Calculations on the initial uptake of MoO2Cl2 after the inhibitor phenol (100 Pa; a full layer wherever it stays) on bare Mo(110) surface versus an amorphous Si3N4 surface with 4.3 NH2 per nm² and 4.3 NH per nm² (under 10 Pa of precursor) with transition-state theory on optB88-vdW//r2SCAN+rVV10 (no better than guessing on published processes) (remark: r2SCAN+rVV10 missed its lab check on sticking probabilities; first steps on ideal surfaces, not a film's selectivity; one patch of a glass that a learned potential made; the limits are for a further step that takes 1 s or no time; the slab has a lower form; this approach missed its lab check on selectivity; uptake on Mo(110) is rough) yield a lower limit of log10 of the uptake-rate ratio Mo(110)/Si3N4 at 250 °C of -6.4 and a log10(uptake rate on Mo(110) / uptake rate on Si3N4) at 250 °C, upper limit of 1.5.